DFT results

Ag3Co6Ru [P3m1] / HSE06 hybrid DFT / near-Fermi-level density of states (DOS, window half-width ≈ 0.2 eV): 0.288 states/eV per atom / near-E_F spin polarization: -22.35 % / maximum spin magnetic moment on a single atom: 2.250 μB
Pd2RuV [P4/mmm] / HSEsol / calculated bandgap: 0.00 eV
Ga2S3 [I41md], -2% uniaxial strain along [001] / mBJ / electron effective mass m*: 0.44 mₑ
Fe2SrBa3O9 [P-3m1] / r²SCAN+SOC / magnetization M: 0.00 μ_B/atom
Ta2HfSiC4 [P3m1] / PBEsol+SOC / near-Fermi-level density of states (DOS, window half-width ≈ 0.2 eV): 0.523 states/eV per atom
Rh4NiPt5 [P3m1], on the lattice of Rh4NiCu5 / GGA-PBEsol (remark: doubtful) / magnetization M: 0.11 μ_B/atom
Al2PtNi5 [I4/mmm] / r2SCAN meta-GGA / cell volume per atom: 11.7 Å^3/atom
CuCrO2 [P63/mmc], +1.5% biaxial strain in the (0001) plane, other dimensions held / MACE-MPA-0 (machine-learned potential) / energy relative to the unstrained structure: 4.248 meV/atom / mean in-plane stress σ_∥ (positive = tensile): 3.819 GPa
SnFeBe4 [F-43m] / r2SCAN meta-GGA / c44: 95.78 GPa / Voigt-Reuss-Hill Poisson ratio ν_VRH: 0.222 / polycrystalline longitudinal sound velocity: 7.108 km s⁻¹ / S-wave velocity of the polycrystalline material: 4.247 km s⁻¹ / elastic-constant Debye temperature T_D: 651.6 K
BiTiCaNaO6 [F-43m] / HSE06 hybrid DFT / enthalpy of formation: -2.09 eV/atom
SnAl2CdO6 [P-3m1] / DFT-LDA (remark: doubtful: it includes the strain energy of another functional's geometry) / enthalpy of formation: -2.32 eV/atom
MoNbB2 [Amm2] / GGA-PBEsol / cell volume per atom: 10.7 Å^3/atom
NaKFrSb [P-3m1] / GGA-PBEsol / calculated bandgap: 0.31 eV
InCrO4 [P-3m1] / vdW-DF / calculated bandgap: 2.51 eV
VHf6Sb2 [P-62m], [1-100], [0001] shear strain component = +5.4% / BLYP / near-Fermi-level density of states (DOS, window half-width ≈ 0.2 eV): 0.809 states/eV per atom
RaMoF6 [R-3m], -1% biaxial strain in the (11-20) plane / r2SCAN meta-GGA (remark: doubtful: the cells may be in different spin or electronic states, so their differences needn't come from the stated change) / energy relative to the unstrained structure: -18.40 meV/atom
U2Ni3Al [P63/mmc], +2.4% uniaxial strain along [11-20], other dimensions held / SevenNet-0 (machine-learned potential) / energy relative to the unstrained structure: -6.396 meV/atom / axial stress under uniaxial loading (tensile positive): -0.340 GPa
ReTa4Te10 [Cm], biaxial ε_∥ = -1%, (001) plane / r²SCAN+rVV10 / near-Fermi-level density of states (DOS, window half-width ≈ 0.4 eV): 0.461 states/eV per atom / energy relative to the unstrained structure: 1.627 meV/atom / mean in-plane stress σ_∥ (positive = tensile): -0.938 GPa
AlRh7 [Fm-3m] / DFT-LDA / near-Fermi-level density of states (DOS, window half-width ≈ 0.2 eV): 0.989 states/eV per atom
ordered In0.375Al0.625P0.125As0.875 [Pm] / PBE0-1/3 / calculated bandgap: 3.10 eV
Ir5Ag2 [I4/mmm] / HSE06 hybrid DFT / enthalpy of formation: 0.15 eV/atom
C14H8ClNO2 [P2_12_12_1], at 3 gigapascals / MACE-MPA-0+D3(BJ) (machine-learned potential) (remark: doubtful: it relaxed to a cell whose proportions differ from the given one's by over 8%; without LO-TO splitting) / highest-frequency Γ mode without LO–TO splitting: 3190 cm-1
Ca3GeO5 [P-43m] / GGA-PBEsol / electron effective mass m*: 0.42 mₑ
VZr2Hf3N6 [P3m1] / r2SCAN meta-GGA / c33: 567.3 GPa / c44: 101.4 GPa / Voigt-Reuss-Hill Poisson ratio ν_VRH: 0.270 / polycrystalline longitudinal sound velocity: 6.670 km s⁻¹ / S-wave velocity of the polycrystalline material: 3.744 km s⁻¹ / elastic-constant Debye temperature T_D: 553.0 K